Computed values

With r2SCAN meta-GGA, we obtain for the (001) surface of Ba2HfO4 in I4/mmm (ending in O over Ba, from the bulk band edges) a valence band maximum below the vacuum level of 3.9 eV.
With r2SCAN meta-GGA, we obtain for the (111) face of iron mononitride in F-43m, cubic (terminated by Fe over N) an E_vac − EF of 4.4 eV.
With r2SCAN+rVV10 with HSE06 band edges, we obtain for the bismuth vacancy (VBi) in BiSbTe3 in P2/m, monoclinic (remark: further charges may be stable) a (+1/-3) thermodynamic transition level above the valence band edge of 0.07 eV and a (+1/-3) thermodynamic transition level below the conduction band edge of 0.56 eV.
Calculations on Li on Ga's site next to Sc on Ga's site in wurtzite GaN in P63mc with r2SCAN meta-GGA yield a lowest calculated energy vs. the NN pair (charge -2, separation 4.5 Å) of 0.05 eV.
Calculations on the (001) face of kusachiite (copper bismuthate) (terminated by CuO4 over 4 Bi, from the bulk band edges) with r2SCAN meta-GGA yield a valence band maximum below the vacuum level of 4.9 eV.
Calculations on the (11-20) face of Sn3(PO4)F3 in R3, rhombohedral (terminated by F over Sn, from the bulk band edges) with r2SCAN meta-GGA yield a valence band maximum below the vacuum level of 6.5 eV.
With r2SCAN meta-GGA, we obtain for the (001) face of LaIr2SnP in P4/nmm, tetragonal (terminated by a half-occupied layer of La over Sn) an E_vac − EF of 2.9 eV.
With r2SCAN with HSE06 band edges, we obtain for F on Se's site in Cu2CdSiSe4 in Pmn21 (site 4b at 0.23 0.16 0.64) (remark: further charges may be stable) a (+1/-1) thermodynamic transition level above the valence band edge of 1.54 eV and a (+1/-1) thermodynamic transition level below the conduction band edge of 0.03 eV.
Calculations on an oxygen dopant on a bismuth site (OBi) in Sr2ZnBiP in P21/m, monoclinic with r2SCAN+rVV10 with HSE06 band edges yield a (+1/-1) thermodynamic transition level above the valence band edge of 0.25 eV, a (+1/-1) thermodynamic transition level below the conduction band edge of 0.59 eV, a (-1/-2) thermodynamic transition level above the valence band edge of 0.54 eV and a (-1/-2) thermodynamic transition level below the conduction band edge of 0.30 eV.
Calculations on IrCuB in Fdd2, orthorhombic with r2SCAN meta-GGA yield a D(EF) with spin-orbit interaction of 0.17 per eV per atom and a cohesive energy with SOC of 5.69 eV atom⁻¹.
Calculations on CoMoTeO6 in P21212, orthorhombic with r2SCAN+U+rVV10 yield an energy of exfoliation of 34.0 meV/Å², an E_exf of 50 meV/atom and an ionization potential of the 2D sheet of 7.55 eV.
With r2SCAN meta-GGA, we obtain for a chemically disordered alloy of Lu0.5Zr0.5Ge2 in Cmcm, orthorhombic an E_form of -0.6 eV atom⁻¹.
With r2SCAN with HSE06 band edges, we obtain for the rubidium vacancy (VRb) in RbDyO2 in R-3m, rhombohedral (at the allowed chemical potentials that minimize its formation energy) (remark: further charges may be stable) a formation energy with the Fermi level at midgap of -0.26 eV.
With HSE06 hybrid DFT, we obtain for Si on Hf's site next to Si on Hf's site in HfZrO4 in Pc (an ordered alloy) (remark: some electrons of Si_Hf–Si_Hf(-2) may be the host's own) a M_tot (q = -2) of 0 Bohr magnetons.
With r2SCAN meta-GGA, we obtain for the (01-12) face of Rb2LiGaF6 in R-3m, rhombohedral (terminated by Rb over F, from the bulk band edges) an electron affinity of 0.0 eV.
With r2SCAN meta-GGA, we obtain for the (110) face of Sc2Sb in P4/nmm, tetragonal (terminated by ScSb over Sc) an E_vac − EF of 3.7 eV.
Calculations on hole self-trapping in rhodium(III) fluoride in R-3c, rhombohedral with r2SCAN meta-GGA (remark: no self-trapped carrier was found) yield a self-trapping energy EST of 0.00 eV.
Calculations on the (001) face of lanthanum dicyanamide in Cmcm, orthorhombic (terminated by N over 2 C) with r2SCAN meta-GGA yield a perpendicular relaxation of the outermost nitrogen atoms away from the slab's central plane of -0.37 angstrom.
Calculations on a chemically disordered alloy of Sc0.75Y1.25O3 in Ia-3, cubic with HSE06 hybrid DFT yield a computed Eg of 5.8 eV.
With r2SCAN+rVV10 with HSE06 band edges, we obtain for the sulfur vacancy (VS) in Ca2Sb2S5 in P21/c, monoclinic (Wyck. 4e, frac. coords [0.5, 0.01, 0.65]) (remark: further charges may be stable) a (+2/0) thermodynamic transition level above the valence band edge of 0.76 eV and a (+2/0) thermodynamic transition level below the conduction band edge of 1.39 eV.
Calculations on the neutral sulfur vacancy (Vac_{S}) in Nb4VS8 in P63/mmc, hexagonal (under S-rich growth conditions, lattice site 4f (1/3, 2/3, 0.12)) with r2SCAN meta-GGA yield an energy of formation of 3.5 eV.
With r2SCAN meta-GGA, we obtain for Hf on In's site next to a vacancy of O in InGaZnO4 in P2/m (an ordered alloy) a (+3/+1) thermodynamic transition level above the valence band edge of 1.46 eV.
Calculations on double perovskite NiMnIn2O6 with r2SCAN+U yield a volume of 10 A^3/atom.
Calculations on a thulium dopant on an indium site (TmIn) in Sc3In3ZrSe8 in R-3m, rhombohedral (at the allowed chemical potentials that minimize its formation energy) with r2SCAN+rVV10 with HSE06 band edges (remark: further charges may be stable) yield a formation energy with the Fermi level at midgap of 2.05 eV.